Computed values

LDA predicts that InBN2 (space group P3m1, #156) (remark: doubtful: it includes the strain energy of another functional's geometry) has a formation energy of -0.1 eV per atom.